## β-gallium(III) nitride
revPBE results
remark: doubtful: it includes the strain energy of another functional's geometry
E − EWZ: 5.94 meV/atom